Simulation summary

Task: estimate the DFT-PBEsol result for Fe3Al (space group P4/mmm).
Answer: density of states within about 0.4 eV of the Fermi level 1.028 states/eV per atom, spin polarisation near the Fermi level -17.24 % and largest spin moment on one atom 2.393 μB
Experiment gives Fe3Al (phase not stated) an ordered moment of 1.46 μB (for Fe, Fe_A site, simple-cubic sublattice, neutron diffraction).

Task: estimate the DFT (LDA) result for Hf3Zr4CN6 (space group P1).
Answer: density of states within about 0.4 eV of the Fermi level 0.293 states/eV per atom

Q: What does DFT-PBEsol give for a substitutional Bi impurity at the Sn site (Bi_Sn) in SnGaF5 (space group C2/c) (1 of 4 replaced)?
A: The net spin moment of the cell is 1 μB and the largest spin moment on one atom is 0.174 μB.

Task: estimate the MACE-MPA-0 (machine-learned potential) result for ordered Hf0.5Ti1.5CrIr (space group I4mm).
Answer: shear modulus (Hill average) 63.95 GPa, Young's modulus (Hill average) 171.3 GPa, highest zone-centre vibration of the computed cell 285.2 cm⁻¹, energy of mixing from Hf2CrIr and Ti2CrIr in the P4/mmm structure 31.14 meV/atom, Poisson's ratio (Hill average) 0.339 and longitudinal speed of sound in a polycrystal 4.842 km/s

Q: What does mBJ give for substitutional boron on the zinc site (site 1 of 2) in ordered Hg₀.₂₅Zn₀.₇₅S (space group Pmn2₁) (B doping level: 16.7%)?
A: The calculated widest gap near the Fermi level is 1.816 eV and the calculated gap between filled and empty levels is 0.000 eV.

Q: What does DFT-PBEsol give for B3N2P (space group I-4m2)?
A: The formation energy is -0.59 eV per atom.

Task: estimate the hybrid DFT (HSE06) result for a 2D form of V3CrSe8 (space group R-3m) (2L) (remark: doubtful: the cells may be in different spin or electronic states, so their differences needn't come from the stated change).
Answer: magnetic moment 0.46 μB per atom

Q: What does DFT-PBEsol give for the (100) face of perovskite NdScO3 (film thickness 5.7 Å)?
A: The largest spin moment on one atom is 2.841 μB.

Q: What does hybrid DFT (HSE06) give for KTaO3 (space group C2/c)?
A: The calculated band gap is 5.03 eV.
As measured, KTaO3 (Pm-3m) has a band gap of 3.5 eV (n-type).

Q: What does r2SCAN+D3(BJ) give for InSb2Te3Se (space group Pm) (remark: doubtful: it includes the strain energy of another functional's geometry)?
A: The energy of mixing from InSb2Te4 and InSb2Se4 in the R-3m structure is 8.240 meV/atom.

Q: What does DD-RSH-CAM give for a substitutional Cd impurity at the Sc site (Cd_Sc) (site 2 of 2) in Sc2PbHfO6 (space group R3) (1 of 8 replaced)?
A: The calculated widest gap near the Fermi level is 2.705 eV, the calculated gap between filled and empty levels is 1.840 eV, the net spin moment of the cell is 1 μB and the largest spin moment on one atom is 0.206 μB.

Q: What does DFT-PBEsol give for the (010) face of Ca2AlSi (space group Amm2) (film thickness 15.5 Å)?
A: The density of states within about 0.2 eV of the Fermi level is 0.500 states/eV per atom.

Task: estimate the DFT-PBEsol result for a neutral N-site vacancy (V_N) (site 1 of 4) in Al3N2P (space group Cm) (36-atom host supercell, chemical potentials taken from the elemental phases).
Answer: formation energy 4.06 eV

Task: estimate the DFT-PBEsol result for CrCo7Rh (space group Imm2) (remark: doubtful).
Answer: volume 10.7 Å³ per atom

Q: What does DFT (LDA) give for a neutral Hf-site vacancy (V_Hf) (site 3 of 3) in ordered Hf1.5Zr0.5CN (space group R3m) (supercell size: 32 atoms)?
A: The density of states within about 0.4 eV of the Fermi level is 0.178 states/eV per atom.

Task: estimate the DFT (r2SCAN) result for the (11-20) face of La3Bi2S (space group P-3m1) (film thickness 8.9 Å).
Answer: mean distance to the nearest neighbour 3.051 Å, distance between the film's outermost nuclei 7.291 Å and shortest distance between two atoms 2.873 Å